Computed values

Sc2O3 [R3m]
functional: MACE-MPA-0 (machine-learned potential)
energy relative to the Pna21 structure: 60.89 meV/atom

MgSiP₂ [R3̄m]
functional: PET-OMAD-S (machine-learned potential)
energy relative to the Pna21 structure: 130.9 meV/atom

SiO₂ [P6₂22]
functional: LDA
energy relative to the Pna21 structure: 2.13 meV/atom

MgSiN₂ [R3̄m]
functional: PBE+D3(BJ)
energy relative to the Pna21 structure: 220.1 meV/atom